InGa2Al3Te6, neutral Ga vacancy in a sheet, 36-atom cell; HSEsol (remark: doubtful); valence band maximum below the vacuum level 5.57 eV
(001) orthorhombic CaAg surface [#63], slab thickness = 9.1 Å; LDA; DOS near EF (about ±0.2 eV) 0.571 states/eV per atom
MgGeO2 [Pm]; PBEsol; unit cell dimension a 5.324 angstrom; lattice constant b 3.153 angstrom; mass per unit volume 3.854 g/cm^3; average nearest-neighbor distance 1.907 angstrom; β angle of the conventional unit cell 91.10 deg; average distance from Mg to its 3 nearest neighbors 1.934 angstrom
hexagonal indium metal [#194]; PW91; DOS near EF (about ±0.2 eV) 0.451 states/eV per atom; average Fermi velocity 10.46 10⁵ m/s
delafossite AgInO2 [R-3m], (11-20) surface, 4.9 Å film; optB88-vdW; valence band maximum below the vacuum level 5.29 eV
rhombohedral Ba3Sr2Al9 [#160]; PET-MAD-S 1.6 (machine-learned potential); average volume per atom 27.0 Å³/atom
monoclinic Mg2Zn2SiGeS8 [#12]; mBJ (remark: doubtful); direction-averaged hole mass mh (harmonic mean) 1.362 m0
monoclinic SnGe2Si [#8]; PBE; mixing enthalpy with respect to R3m Ge3Si and R3m Sn3Si 16.04 meV atom⁻¹
(111) fcc gold surface, slab thickness = 7.1 Å; PBEsol+D3(BJ); DOS near EF (about ±0.2 eV) 0.316 states/eV per atom
orthorhombic Hf2ZrTiN4Br4 [#42]; HSEsol; calculated direct band gap 2.452 eV
WMo2S3Se3 [Cm]; SevenNet-l3i5+D3(BJ) (machine-learned potential); compression modulus 62 GPa
monoclinic In3GaAlAs5 [#8]; r²SCAN; unit cell dimension a 7.268 angstrom; lattice constant b 4.196 angstrom; c-axis length 17.34 angstrom